Simulation summary

[PET-OMAD-S (machine-learned potential)] tetragonal CsRb2KH4 (P4/mmm, no. 123) (remark: doubtful: the cell and its end members may not have kept one structure): Rb3KH4–Cs3KH4 mixing energy (Pm-3m endmembers as reference) = 6.137 meV atom⁻¹